Compound, Space group, System, Functional, Result
ZrSnS4, -, "neutral tin-on-zirconium antisite in a sheet, 36 atoms per supercell", DFT (LDA), calculated widest gap near the Fermi level 1.021 eV; calculated gap between filled and empty levels 1.021 eV
orthorhombic MoVSe4, Pmma, -, r2SCAN+D3(BJ), formation energy -0.75 eV/atom